1. TiGa (P4/mmm), using the MnGa cell parameters: DFT-PBEsol (remark: without LO-TO splitting) highest zone-center phonon frequency 370 cm-1
2. ZnSnO2 (P4mm): MACE-MPA-0+D3(BJ) (machine-learned potential) (remark: without LO-TO splitting) highest zone-center phonon frequency 532 cm-1
3. ordered Ge0.5Si0.5O2 (Cmmm): DFT-PBEsol (remark: without LO-TO splitting) highest zone-center phonon frequency 871 cm-1
4. Sr2NbZrO6 (I4/m): MACE-MPA-0 (machine-learned potential) (remark: without LO-TO splitting) highest zone-center phonon frequency 662 cm-1